First-principles data

[r2SCAN+rVV10] rearranged form of fluorinated rutile TiO2(110), with terminal F and bridging F, after replacing 0.9 O per nm² by 2 F each, 1.15 nm² surface cell (remark: sensitive to the slab's thickness): q_Ti from Bader analysis before modification, averaged over surface Ti that will bond to 1 added F = 2.37 e, average Bader charge on surface Ti atoms with 1 added F, after surface modification = 2.37 e, average initial length of the Ti–O back bonds left unbroken by the modification, for surface Ti atoms that bond to 1 added F = 1.939 angstrom, mean interatomic distance along intact Ti–O back bonds in the modified surface, for surface Ti binding 1 added F = 1.927 angstrom